Computed values

tetragonal V3W5 in P4/mmm, neutral vanadium-on-W antisite (next to 5 V and 9 W), 32-atom supercell
functional: r²SCAN
average nearest-neighbor outward relaxation at the defect site: -0.011 Å
maximum displacement of a host atom from its unrelaxed position: 0.022 Å

Nb4NiAs in P4/mcc, neutral As vacancy, 24-atom cell
functional: r²SCAN
average nearest-neighbor outward relaxation at the defect site: -0.055 Å
maximum displacement of a host atom from its unrelaxed position: 0.338 Å

rhombohedral Zr4NbCN4 in R3m, neutral point defect V_N (site 2 of 4), 30-atom supercell
functional: r²SCAN
average nearest-neighbor outward relaxation at the defect site: 0.061 Å
maximum displacement of a host atom from its unrelaxed position: 0.069 Å

Cd4HgS2Se3 in P1, neutral Se-on-S antisite (next to 4 Cd), 30-atom cell
functional: HSE06
average nearest-neighbor outward relaxation at the defect site: 0.085 Å
maximum displacement of a host atom from its unrelaxed position: 0.088 Å

tetragonal AgIn3As2Se2 in P-4m2, neutral point defect V_As, 32-atom supercell
functional: r²SCAN
average nearest-neighbor outward relaxation at the defect site: -0.243 Å
maximum displacement of a host atom from its unrelaxed position: 0.262 Å

Cs2PdI2Cl4 in I4/mmm, neutral I-on-Cl antisite, 36-atom cell
functional: r²SCAN
average nearest-neighbor outward relaxation at the defect site: 0.105 Å
maximum displacement of a host atom from its unrelaxed position: 0.164 Å

trigonal Ba3MgTaNbO9 in P3m1, neutral point defect V_O (next to 1 Mg and 1 Ta), 30-atom supercell
functional: r²SCAN
average nearest-neighbor outward relaxation at the defect site: 0.078 Å
maximum displacement of a host atom from its unrelaxed position: 0.124 Å

NbCo2Al3 in P4/mmm, neutral Al vacancy (4-fold site), 24-atom cell
functional: r²SCAN
average nearest-neighbor outward relaxation at the defect site: -0.015 Å
maximum displacement of a host atom from its unrelaxed position: 0.051 Å

rhombohedral AuAlS2 in R-3m, neutral point defect V_S, 64-atom supercell
functional: r²SCAN
average nearest-neighbor outward relaxation at the defect site: -0.483 Å
maximum displacement of a host atom from its unrelaxed position: 1.970 Å

tetragonal Ca2Ga7Ge in P-4m2, neutral point defect V_Ga (site 3 of 5), 30-atom supercell
functional: GGA-PBEsol
average nearest-neighbor outward relaxation at the defect site: -0.292 Å
maximum displacement of a host atom from its unrelaxed position: 0.309 Å

orthorhombic ordered W0.8Mo0.2Si2 in Immm, neutral point defect Mo_W (site 1 of 2), 30-atom supercell
functional: r²SCAN
average nearest-neighbor outward relaxation at the defect site: -0.002 Å
maximum displacement of a host atom from its unrelaxed position: 0.003 Å

In3AlSb4 in Amm2, neutral Al-on-In antisite (site 2 of 2), 32-atom cell
functional: r²SCAN
average nearest-neighbor outward relaxation at the defect site: -0.122 Å
maximum displacement of a host atom from its unrelaxed position: 0.129 Å

Ca2Cu2PAs in P-6m2, neutral P vacancy, 24-atom cell
functional: r²SCAN
average nearest-neighbor outward relaxation at the defect site: 0.154 Å
maximum displacement of a host atom from its unrelaxed position: 0.154 Å

Ga8Se3S5 in P1, neutral S vacancy (site 2 of 5), 32-atom cell
functional: r2SCAN+D3(BJ)
average nearest-neighbor outward relaxation at the defect site: -0.108 Å
maximum displacement of a host atom from its unrelaxed position: 0.278 Å

CuSbF6 in R-3, neutral Sb-on-Cu antisite, 32-atom cell
functional: r²SCAN
average nearest-neighbor outward relaxation at the defect site: -0.138 Å
maximum displacement of a host atom from its unrelaxed position: 0.355 Å

tetragonal Ti6Ga2C in P4/mmm, neutral point defect V_Ti (12-fold site), 36-atom supercell
functional: r²SCAN
average nearest-neighbor outward relaxation at the defect site: -0.026 Å
maximum displacement of a host atom from its unrelaxed position: 0.206 Å

tetragonal YRhPtSi2 in P4/nmm, neutral point defect V_Y, 40-atom supercell
functional: r²SCAN
average nearest-neighbor outward relaxation at the defect site: -0.010 Å
maximum displacement of a host atom from its unrelaxed position: 0.056 Å

triclinic Ge8SSe6Te in P1, neutral point defect V_Ge (site 4 of 8), 32-atom supercell
functional: GGA-PBEsol
average nearest-neighbor outward relaxation at the defect site: 0.023 Å
maximum displacement of a host atom from its unrelaxed position: 0.317 Å

Sc3InAl2N6 in Cm, neutral Al-on-Sc antisite (site 3 of 3), 36-atom cell
functional: r²SCAN
average nearest-neighbor outward relaxation at the defect site: -0.100 Å
maximum displacement of a host atom from its unrelaxed position: 0.138 Å

cubic Ti3GaC in Pm-3m, neutral point defect V_Ga, 40-atom supercell
functional: r²SCAN
average nearest-neighbor outward relaxation at the defect site: 0.058 Å
maximum displacement of a host atom from its unrelaxed position: 0.058 Å

rhombohedral KBiSe2 in R3m, neutral point defect V_Se (site 2 of 2), 28-atom supercell
functional: r²SCAN
average nearest-neighbor outward relaxation at the defect site: -0.036 Å
maximum displacement of a host atom from its unrelaxed position: 0.209 Å

NaAg2SbBr6 in R3, neutral Ag vacancy (site 1 of 2), 30-atom cell
functional: r²SCAN
average nearest-neighbor outward relaxation at the defect site: 0.065 Å
maximum displacement of a host atom from its unrelaxed position: 0.457 Å

tetragonal CaRhCoP2 in I-4m2, neutral point defect P_Rh, 25-atom supercell
functional: r²SCAN
average nearest-neighbor outward relaxation at the defect site: 0.092 Å
maximum displacement of a host atom from its unrelaxed position: 0.360 Å

tetragonal Sr2Pd4Ge3Si in P-4m2, neutral point defect V_Sr, 30-atom supercell
functional: r²SCAN
average nearest-neighbor outward relaxation at the defect site: -0.031 Å
maximum displacement of a host atom from its unrelaxed position: 0.096 Å